Calculated properties

## cyclo[C(CH3)(O)CHCHCHCH]* on Rh(111)
rev-vdW-DF2 results
shortest adsorbate-to-substrate O–Rh bond distance: 1.97 angstrom
shortest adsorbate-to-substrate C–Rh bond distance: 2.09 angstrom
largest C-C bond length inside the adsorbate: 1.55 angstrom
d_C–O of the adsorbed species: 1.42 angstrom